DFT results

We ran r²SCAN+rVV10 on La2GaAlBr2 (P3m1, No. 156) and found that its nearest neighbours (Ga–Al) is 2.54 Å and its nearest neighbours (La–Br) is 3.08 Å.
We ran r²SCAN+rVV10 on SbP3Se9 (Cc) and found that its nearest neighbours (P–Se) is 2.12 Å, its nearest neighbours (Se–Se) is 2.38 Å and its nearest neighbours (Sb–Se) is 2.65 Å.
When Y10RuAl3 (P63/mmc, No. 194) is calculated with r²SCAN, the nearest neighbours (Y–Ru) is 2.77 Å and the nearest neighbours (Y–Al) is 3.05 Å.
When Ca4Cu2Zn3 (C2/m) is calculated with r²SCAN, the nearest neighbours (Cu–Zn) is 2.49 Å and the nearest neighbours (Ca–Cu) is 2.93 Å.
When SrPd4Au8 (I4/mmm, No. 139) is calculated with r²SCAN, the nearest neighbours (Pd–Au) is 2.71 Å and the nearest neighbours (Sr–Au) is 3.17 Å.
We ran r²SCAN+rVV10 on Sr5AuAs2O (Cmc21) and found that its nearest neighbours (Sr–O) is 2.41 Å, its nearest neighbours (Au–As) is 2.99 Å and its nearest neighbours (Sr–As) is 3.05 Å.
When WRu5 (P-62m, No. 189) is calculated with r²SCAN, the nearest neighbours (Ru–Ru) is 2.66 Å and the nearest neighbours (W–Ru) is 2.68 Å.
When Yb3Ni13B2 (P6/mmm) is calculated with r²SCAN, the nearest neighbours (Ni–B) is 2.01 Å, the nearest neighbours (Ni–Ni) is 2.40 Å, the nearest neighbours (Yb–B) is 2.83 Å and the nearest neighbours (Yb–Ni) is 2.83 Å.
When Zr3Al (Pm-3n) is calculated with r²SCAN, the nearest neighbours (Zr–Zr) is 2.77 Å and the nearest neighbours (Zr–Al) is 3.10 Å.
We ran r²SCAN on Mg3Ag4Ga (R-3m, No. 166) and found that its nearest neighbours (Ag–Ga) is 2.80 Å and its nearest neighbours (Mg–Ag) is 2.82 Å.
When Ba3Ni4In4 (I-43m, No. 217) is calculated with r²SCAN, the nearest neighbours (Ni–Ni) is 2.49 Å, the nearest neighbours (Ni–In) is 2.64 Å and the nearest neighbours (Ba–In) is 3.35 Å.
We ran r²SCAN on RuPt7 (Fm-3m) and found that its nearest neighbours (Pt–Pt) is 2.78 Å and its nearest neighbours (Ru–Pt) is 2.78 Å.
When Ra2NiPuO6 (Fm-3m, No. 225) is calculated with r²SCAN+U, the nearest neighbours (Pu–O) is 2.08 Å, the nearest neighbours (Ni–O) is 2.12 Å and the nearest neighbours (Ra–O) is 2.97 Å.
We ran r²SCAN on Ti3Co2Ag (P4/mmm) and found that its nearest neighbours (Ti–Co) is 2.55 Å and its nearest neighbours (Ti–Ag) is 2.92 Å.
When Ba2In3Bi5 (Ibam, No. 72) is calculated with r²SCAN+rVV10, the nearest neighbours (In–Bi) is 2.91 Å and the nearest neighbours (Ba–Bi) is 3.73 Å.
We ran r²SCAN+rVV10 on CsEuMgS3 (Cmcm, No. 63) and found that its nearest neighbours (Mg–S) is 2.41 Å, its nearest neighbours (Eu–S) is 2.81 Å and its nearest neighbours (Cs–S) is 3.53 Å.
When C8H12NO5PS2 (P21/m, No. 11) is calculated with r²SCAN+rVV10, the nearest neighbours (H–N) is 1.02 Å, the nearest neighbours (C–H) is 1.08 Å, the nearest neighbours (C–C) is 1.39 Å, the nearest neighbours (C–O) is 1.40 Å, the nearest neighbours (O–S) is 1.44 Å and the nearest neighbours (P–O) is 1.57 Å.
When MgPdSi (P21/c, No. 14) is calculated with r²SCAN, the nearest neighbours (Si–Si) is 2.33 Å, the nearest neighbours (Pd–Si) is 2.35 Å and the nearest neighbours (Mg–Si) is 2.83 Å.
We ran r²SCAN on VW2Al8 (C2/m) and found that its nearest neighbours (W–Al) is 2.60 Å, its nearest neighbours (V–Al) is 2.61 Å and its nearest neighbours (Al–Al) is 2.64 Å.
When MoNi2Pd5 (Pbam, No. 55) is calculated with r²SCAN, the nearest neighbours (Ni–Pd) is 2.60 Å, the nearest neighbours (Mo–Ni) is 2.63 Å and the nearest neighbours (Mo–Pd) is 2.65 Å.
When FrBaNbS4 (P21/m) is calculated with r²SCAN+rVV10, the nearest neighbours (Nb–S) is 2.26 Å, the nearest neighbours (Ba–S) is 3.18 Å and the nearest neighbours (Fr–S) is 3.58 Å.
We ran r²SCAN on Ce2YbPdPt2Sn3 (Amm2, No. 38) and found that its nearest neighbours (Pd–Sn) is 2.79 Å, its nearest neighbours (Pt–Sn) is 2.85 Å, its nearest neighbours (Ce–Pt) is 3.05 Å and its nearest neighbours (Yb–Pt) is 3.09 Å.
We ran r²SCAN on Sc2Cu (Pnma) and found that its nearest neighbours (Sc–Cu) is 2.59 Å.
We ran r²SCAN on Mn2Pt5Al (Pbam) and found that its nearest neighbours (Pt–Al) is 2.57 Å and its nearest neighbours (Mn–Pt) is 2.67 Å.
We ran r²SCAN+rVV10 on InHf2Te4 (P2/m, No. 10) and found that its nearest neighbours (Hf–Te) is 2.88 Å and its nearest neighbours (In–Te) is 3.24 Å.
When Ca3Ga2Ge3 (Cmcm, No. 63) is calculated with r²SCAN, the nearest neighbours (Ge–Ge) is 2.47 Å, the nearest neighbours (Ga–Ge) is 2.54 Å, the nearest neighbours (Ca–Ga) is 2.96 Å and the nearest neighbours (Ca–Ge) is 3.03 Å.
We ran r²SCAN on La6AsO12 (R-3, No. 148) and found that its nearest neighbours (As–O) is 1.88 Å and its nearest neighbours (La–O) is 2.32 Å.
We ran r²SCAN on Sc4O4Se3 (Amm2, No. 38) and found that its nearest neighbours (Sc–O) is 2.05 Å, its nearest neighbours (Se–Se) is 2.43 Å and its nearest neighbours (Sc–Se) is 2.83 Å.
When Pt2AuIn (Cmmm, No. 65) is calculated with r²SCAN, the nearest neighbours (Pt–Au) is 2.84 Å and the nearest neighbours (Pt–In) is 2.84 Å.
We ran r²SCAN on Zr4Cu2C (Fd-3m) and found that its nearest neighbours (Zr–C) is 2.30 Å and its nearest neighbours (Zr–Cu) is 2.67 Å.
When AuZnGe (F-43m, No. 216) is calculated with r²SCAN, the nearest neighbours (Au–Ge) is 2.63 Å and the nearest neighbours (Au–Zn) is 2.63 Å.
When Ba2RhAuZn6 (Fm-3m, No. 225) is calculated with r²SCAN, the nearest neighbours (Rh–Zn) is 2.40 Å, the nearest neighbours (Au–Zn) is 2.51 Å and the nearest neighbours (Ba–Zn) is 3.47 Å.